With AK13, we obtain for SrYF5 (C2/c) a calculated E_gap of 8.67 eV.
Calculations on C6N4 (P21/c) (at 4 GPa) with HSE06+D3 yield a calculated E_gap of 2.78 eV.
Calculations on Sr5Bi2OS (#123) with DFT (r2SCAN) yield a bulk elastic modulus of 42 GPa.
With r2SCAN+rVV10, we obtain for K2LiScBr6 (#127) an absorption edge at α = 10 μm⁻¹ of 3.307 eV, a power reflection coefficient at 589 nm of 11.06 %, a n(589 nm) of 1.997, a 589 nm extinction coefficient of 0.000, a n(193 nm) of 2.064 and a 193 nm extinction coefficient of 0.395.
Calculations on HfSSe (#186) (ε_[1-100] = +1.5%, uniaxial) with rev-vdW-DF2 yield an average volume per atom of 23.9 Å^3/atom.
With DFT (r2SCAN), we obtain for SnGaSiN3 (Cc) an average distance from the Sn site to its 4 nearest neighbors of 2.450 angstrom.
With LAK, we obtain for strontium molybdate (#141) a calculated E_g^dir of 4.272 eV.
With rev-vdW-DF2, we obtain for HfNbSnS6 (#8) an average distance from the Nb site to its 6 nearest neighbors of 2.490 angstrom.
Calculations on Au3Ge (Pm-3m) with DFT (LDA) yield an average volume per atom of 17.1 Å^3/atom.
With hybrid DFT (HSE06), we obtain for BeAg2SnSe4 (#121) (biaxially strained by +2% in the (001) plane) a calculated E_gap of 0.66 eV.
Calculations on Al2B2P3As (#156) with DFT (PBEsol) yield an elastic stiffness coefficient c33 of 292.9 GPa, an elastic stiffness coefficient c44 of 39.05 GPa, a VRH Poisson's ratio of 0.275, an empirical-model Hv of 8.133 GPa, a polycrystalline P-wave velocity of 7.462 km/s and a transverse sound velocity v_t of the polycrystalline aggregate of 4.157 km/s.
Calculations on InAl7As7P (#8) (at 8 GPa) with DFT (r2SCAN) (remark: doubtful) yield an average electron effective mass of 0.31 m_e.
Calculations on Sr2Mg2SiGe (#26) with DFT (r2SCAN) yield a calculated E_g^dir of 0.290 eV.
Calculations on mercuric telluride (#194) (at 4 GPa) with AM05 yield a power reflection coefficient at 589 nm of 43.00 %, a n(589 nm) of 4.196, a 589 nm extinction coefficient of 1.565, a n(193 nm) of 1.277 and a 193 nm extinction coefficient of 1.594. Experimentally, HgTe (F-43m) at ambient pressure has a refractive index of 3.7.
With rev-vdW-DF2, we obtain for GeTe2 (P21/c) an average volume per atom of 31.6 Å^3/atom.
With DFT (LDA), we obtain for BaPbO2 (P4/mmm) (on the lattice of BaCaO2) an elastic stiffness coefficient c33 of 258.8 GPa, an elastic stiffness coefficient c44 of 29.91 GPa, a VRH Poisson's ratio of 0.347, a polycrystalline P-wave velocity of 4.633 km/s, a transverse sound velocity v_t of the polycrystalline aggregate of 2.244 km/s and a Θ_D (elastic) of 291.6 K.
With HSE06+D3(BJ), we obtain for V2SnPt2Se10 (#8) a maximum spin magnetic moment on a single atom of 1.730 Bohr magnetons.
Calculations on B2 W0.5Mo0.5 (biaxially strained by -1% in the (001) plane) with optB88-vdW (remark: without LO-TO splitting) yield a highest Γ-point phonon frequency of 179 1/cm.
Calculations on Ti5Co3 (#123) (at 12 GPa) with DFT (r2SCAN) yield a net magnetization of 0.23 μB per atom.
Calculations on Pt3In (#139) with rev-vdW-DF2 yield an elastic stiffness coefficient c13 of 185.4 GPa, an elastic stiffness coefficient c33 of 249.9 GPa, an elastic stiffness coefficient c44 of 68.51 GPa, a VRH Poisson's ratio of 0.383, a polycrystalline P-wave velocity of 3.944 km/s and a transverse sound velocity v_t of the polycrystalline aggregate of 1.717 km/s.
Calculations on Fe3PO7 (#160) (using the Ni3PO7 cell parameters) with hybrid DFT (HSE06) yield a net magnetization of 1.36 μB per atom.
Calculations on C4H10NO5Re (Pca21) (at 0.5 GPa) with HSE06+D3 yield a calculated E_g^dir of 5.281 eV.
With r2SCAN+rVV10, we obtain for CoZr4N5 (#87) (ISPIN = 1) a mean density of states in a window of roughly ±0.4 eV centred on E_F of 0.552 states/eV per atom.
With DFT (PBEsol), we obtain for InBi2 (#191) (ε_[1-100] = -0.8%, uniaxial) a mean density of states in a window of roughly ±0.2 eV centred on E_F of 0.510 states/eV per atom, a strain energy per atom of 0.042 meV per atom and a uniaxial stress (+ tensile, − compressive) of -0.045 GPa.
Calculations on In4AlN4Sb (#160) (under biaxial strain of +2% in the (0001) plane, other dimensions fixed) with PET-MAD-S 1.6 (machine-learned potential) yield a strain energy per atom of 9.778 meV per atom and an average in-plane stress (tensile positive) of 4.287 GPa.
Calculations on TiMnSe8 (#89) with mTASK yield a calculated E_gap of 0.00 eV.
With r2SCAN+rVV10, we obtain for Hg4SnS3Te2 (#160) an average volume per atom of 24.1 Å^3/atom.
Calculations on Sr3Ta2TiO9 (#164) with SevenNet-l3i5 (machine-learned potential) yield a polycrystalline shear modulus in the Voigt-Reuss-Hill approximation of 72.19 GPa, a VRH Young's modulus of 188.7 GPa, an elastic stiffness coefficient c11 of 253.8 GPa, an elastic stiffness coefficient c12 of 109.7 GPa, an elastic stiffness coefficient c13 of 125.7 GPa and an elastic stiffness coefficient c33 of 239.3 GPa.
With DFT (PBEsol), we obtain for Hf4Mn (I4/m) (on the lattice of Ta4Mn) a bulk elastic modulus of 208 GPa.
Calculations on Nb2PbC (#194) with PET-OMAD-S (machine-learned potential) yield a lowest ω_opt(Γ) (< 0 if imaginary) of 44.40 1/cm.
With TM, we obtain for Fe3Pt2PdNi6 (#25) a mean density of states in a window of roughly ±0.4 eV centred on E_F of 0.818 states/eV per atom, a spin polarisation near the Fermi level of -58.91 % and a maximum spin magnetic moment on a single atom of 3.071 Bohr magnetons.
Calculations on CoCrF6 (#148) with DFT (r2SCAN) yield a unit-cell parameter a of 4.897 angstrom, a lattice parameter c of 13.25 angstrom, a density of 4.072 g/cc and a mean NN distance of 1.885 angstrom.